Computed values

Formula & Symmetry & Case & Functional & Remark & Result \\
\hline
CuTiB & #63 & (001) biaxial strain, ε = -2.25% & HSE06 & - & average DOS within approximately ±0.2 eV of the Fermi level 0.266 states/eV per atom; E$_{strained}$ − E$_{unstrained}$ 13.60 meV atom⁻¹; mean in-plane stress σ$_∥$ (positive = tensile) -9.124 GPa \\
FeScO$_3$ & #38 & using the TiFeO$_3$ cell parameters & optB88-vdW & - & net spin moment 0.78 Bohr magnetons per atom \\
magnesium metavanadate (MgV$_2$O$_6$) & #12 & under 16 GPa pressure & LDA & - & theoretical lowest direct bandgap 2.488 eV \\
ordered Cs$_{0.25}$Na$_{0.25}$K$_{0.5}$I & #10 & - & PBEsol & - & formation energy per atom -1.56 eV/atom \\
AlZr$_2$Si$_2$ & #71 & - & MS-PBEl & - & formation energy per atom -0.74 eV/atom \\
SiN2 & Pa-3 & +2% uniaxial strain along [111] & N12 & - & cell volume per atom 7.2 Å³/atom \\
RhRu$_5$MoW & #38 & - & HSE06 & - & theoretical E$_{gap}$ 0.00 eV \\
Cr2Rh & Fd-3m & - & SevenNet-l3i5 (machine-learned potential) & - & cell volume per atom 12.8 Å³/atom \\
SrCaAg2Zn2Si4 & C222 & - & MACE-MPA-0 (machine-learned potential) & - & Hill-averaged shear modulus G$_H$ 36.42 GPa; polycrystalline Young's modulus (Hill) 92.32 GPa; ν$_H$ 0.267; speed of sound (longitudinal, polycrystalline) 4.781 km s⁻¹; polycrystalline shear wave velocity 2.694 km s⁻¹; Debye temperature from elastic constants 332.0 K \\
MoPt2 & Immm & -1% uniaxial strain along [100] & PBEsol & - & average DOS within approximately ±0.2 eV of the Fermi level 0.607 states/eV per atom; mean Fermi velocity ⟨v$_F$⟩ 5.377 10⁵ m/s; E$_{strained}$ − E$_{unstrained}$ 1.845 meV atom⁻¹; σ (uniaxial, tension positive) -4.136 GPa \\
OsSi$_4$P$_4$ & #1 & uniaxial strain ε = +3% along [010] & PET-OMat-S+D3(BJ) (machine-learned potential) & - & E$_{strained}$ − E$_{unstrained}$ 9.461 meV atom⁻¹; σ (uniaxial, tension positive) 6.100 GPa \\
SiSH2 & Cm & - & HSE06 & - & theoretical lowest direct bandgap 3.190 eV \\
MoW$_2$SiC$_4$ & #156 & - & PET-OMat-S (machine-learned potential) & without LO-TO splitting & ω$_{max}$(Γ) 716 cm⁻¹ \\
TaGa2F8 & C2/m & - & r2SCAN+rVV10 & - & formation energy per atom -2.77 eV/atom \\
Ni$_2$SrSi$_2$ & #139 & - & MACE-MPA-0 (machine-learned potential) & - & bulk modulus B$_0$ 65 GPa \\
Pt2AuCu3 & P4/mmm & - & PBEsol & doubtful: the average over energy may be far from the value at the Fermi level itself, and can even change the other way & average DOS within approximately ±0.2 eV of the Fermi level 0.424 states/eV per atom \\